Calculated properties

1. Ba3ZnB5O10(PO4) (Pmn21, orthorhombic): r2SCAN frequency of the highest phonon mode 1462 1/cm, maximum ω$_{LO}$(Γ) 1462 1/cm, mean vibrational frequency 540 1/cm, Debye temperature from the mean phonon frequency 1035 K, widest gap in the phonon density of states 82 1/cm, ZPE 100.4 meV per atom
2. ZnBr2 (I41/acd), at 300 K: r²SCAN+rVV10 lattice component of thermal conductivity (κ$_l$) 0.51 W/(m·K), lattice thermal conductivity without isotope scattering 0.51 W/(m·K), κ$_{lat}$ (grain size 100 nm) 0.45 W/(m·K), phononic thermal diffusivity 0.37 mm²/s, constant-volume heat capacity 1.39 MJ/(m³ K), specific-heat-weighted anharmonic phonon linewidth in percent of frequency 2.5
3. CaAl$_2$Si$_2$O$_8$ (P$\bar{3}$c1, No. 165), at T = 600 K: r2SCAN ω at 50% κ$_{ph}$ accumulation 103 1/cm, ω at 90% κ$_{ph}$ accumulation 349 1/cm
4. BaSr2GaO4F (I4/mcm), electrons: r²SCAN with spin–orbit coupling Seebeck coefficient α for a doping density of 1e+18/cm³ at 600 K -469 uV/K, Seebeck coefficient α for a doping density of 1e+19/cm³ at 600 K -274 uV/K, Seebeck coefficient α for a doping density of 1e+20/cm³ at 600 K -108 uV/K
5. Sb$_6$O$_5$F$_8$ (P1, No. 1): r²SCAN and r²SCAN+rVV10 (remark: signs depend on the cell's orientation) electro-optic coefficient r$_{21}$ 1.71 pm/V, electro-optic coefficient r$_{13}$ -1.39 pm/V, electro-optic coefficient r$_{53}$ -1.21 pm/V, electro-optic coefficient r$_{31}$ -1.08 pm/V, electro-optic coefficient r$_{62}$ -0.69 pm/V, electro-optic coefficient r$_{63}$ -0.27 pm/V
6. Li3Y3HfS8 (R-3m): r2SCAN c$_V$(298 K) 0.475 J/g·K
7. ordered LiTa$_{0.5}$Nb$_{0.5}$O$_3$ (R3, No. 146), Ta(4f7/2) photoemission peak: HSE06 binding energy relative to the valence band maximum 22.29 eV
8. ilmenite-type NiMnO$_3$ (R$\bar{3}$, No. 148): r²SCAN+U root mean square atomic displacement (Ni, ∥ c, 298 K) 0.062 Å, √⟨u_⊥c²⟩ of Ni at 298 K 0.060 Å, root mean square atomic displacement (Mn, ∥ c, 298 K) 0.054 Å, √⟨u_⊥c²⟩ of Mn at 298 K 0.050 Å, root mean square atomic displacement (O, ∥ c, 298 K) 0.066 Å, √⟨u_⊥c²⟩ of O at 298 K 0.063 Å